At the r2SCAN+rVV10 level, one Ta atom on free-standing monolayer 1H-MoS2 with two S vacancies, one in each face and as close as they can be, at 2% biaxial tension (where it lands) (remark: this method missed its lab check) shows an atom–sheet distance, measured from the sheet's mid-plane of 1.63 Å.

According to r2SCAN+rVV10, free-standing monolayer 1H-MoS2 with one Nb_Mo substitutional defect and one adsorbed Sr atom (where it lands) (remark: this method missed its lab check) has an atom–sheet distance, measured from the sheet's mid-plane of 3.56 Å.